compound; space group; expt.; functional; remark; formation energy from the elements [eV/atom]
COTe; R3m; -; SevenNet-l3i5+D3(BJ) (machine-learned potential); -; 0.00
LuOH; No. 216; -; r2SCAN; -; -2.49
MoMnBa2O6; No. 123; -; r2SCAN; -; -2.66
ordered Hf0.25Zr0.75S1.5Se0.5; No. 156; -; r2SCAN+rVV10; -; -1.79
AgCuIn2Bi4; P3m1; -; PBEsol; -; 0.08
TiSHI; No. 160; -; SevenNet-l3i5+D3(BJ) (machine-learned potential); -; -1.02
Sn3CuO4; No. 99; -; rev-vdW-DF2; -; -1.21
ordered MgS0.8Te0.2; No. 82; -; PBEsol; -; -1.28
NbGaO4; No. 30; -; r2SCAN; -; -2.59
MnTl3Cl5; No. 140; -; PBEsol; -; -1.01
NiSrBr6; No. 148; -; LDA; doubtful: it includes the strain energy of another functional's geometry; -1.15
SrN6; No. 11; SrN6 (Fddd): formation enthalpy 6.8 kJ/mol, or 0.01 eV/atom; optB88-vdW; doubtful: it includes the strain energy of another functional's geometry; -0.28
VCaNO2; No. 140; -; LDA; -; -2.66
Pt5LiAg2; I4/mmm; -; PET-MAD-S 1.6 (machine-learned potential); -; -0.20
Pt9Co2Mn; No. 123; -; MACE-MPA-0 (machine-learned potential); -; -0.16
ordered Ga0.375Al0.625P0.125As0.875; No. 6; -; MACE-MPA-0 (machine-learned potential); -; -0.45
VCoSi; P-62m; -; OFR2; doubtful: it includes the strain energy of another functional's geometry; -0.54
Tl4HgP4Te; No. 160; -; AM05; doubtful: it includes the strain energy of another functional's geometry; 0.14
Cu7Rh2; No. 162; -; SevenNet-l3i5 (machine-learned potential); -; 0.06
Cu6Co; No. 148; -; PBEsol; -; 0.09
Ga5NiLu; No. 123; -; mBEEF; -; -0.51
Mn2NdBaO6; No. 123; -; r2SCAN; doubtful: it includes the strain energy of another functional's geometry; -2.83
BiPb4SbBr2; No. 10; -; HSE06; doubtful: it includes the strain energy of another functional's geometry; -0.38
CuPd2Sn; No. 123; -; PET-MAD-S 1.6 (machine-learned potential); -; -0.35